First-principles data

Formula & Space group & Case & Method & Result \\
\hline
Ca$_3$Mn$_2$O$_5$ & Immm & - & GGA-PBEsol & mean density of states in a window of roughly ±0.4 eV centred on E$_F$ 0.198 states/eV per atom; spin polarisation of the electronic states near the Fermi level -47.89 %; G$_H$ 84.32 GPa; Hill-averaged Young's modulus 206.8 GPa; highest zone-center phonon frequency of the computed cell 623.7 1/cm; maximum spin magnetic moment on a single atom 2.726 Bohr magnetons \\
HfZr$_3$Zn$_2$N$_2$ & Cm & - & BEEF-vdW & mean density of states in a window of roughly ±0.4 eV centred on E$_F$ 0.466 states/eV per atom \\
Fe$_3$GaSi$_2$ & P6/mmm & -0.8% biaxial strain in the (0001) plane & LDA & mean density of states in a window of roughly ±0.4 eV centred on E$_F$ 0.566 states/eV per atom; maximum spin magnetic moment on a single atom 1.450 Bohr magnetons \\
CaYPt2 & C2 & - & r²SCAN & mean density of states in a window of roughly ±0.4 eV centred on E$_F$ 0.426 states/eV per atom \\